Simulation summary

| crystal | case | theory | remark | ¹⁷O quadrupole coupling constant (C_Q) [MHz] |
|---|---|---|---|---|
| a-InGaZnO4 at a low density of 5.53 g/cm³ | O atom (bonded to 2 In and 2 Zn at 1.90 to 2.21 Å), defect-free, quenched sample 2 | r2SCAN with semicore states | such values missed their lab check; a learned potential made the glass | -1.35 |